Computed values

crystal, case, functional, remark, stable charge with the Fermi level at the VBM of amorphous HfO2 [e], stable charge with the Fermi level at the CBM of amorphous HfO2 [e]
"missing O atom with F added, near the boundary of amorphous HfO2 on amorphous SiO2", "in the amorphous SiO2, 1.5 Å away from interface 1", TASK, one site in one model; shallow levels aren't counted, 1, -1